Q: What does harmonic transition-state theory on RPBE//rev-vdW-DF2 give for *CHCHCHC → *CCHCHC + *H on C54-TiSi2(111) (Si-terminated) (remark: the surface itself rearranges)?
A: The log10 of the forward rate coefficient in s⁻¹ at 200 °C is 3.3, the log10 of the forward rate coefficient in s⁻¹ at 300 °C is 5.1, the log10 of the forward rate coefficient in s⁻¹ at 400 °C is 6.4 and the log10 of the backward rate constant in site⁻¹ s⁻¹ at 300 °C and unit coverages is 8.1.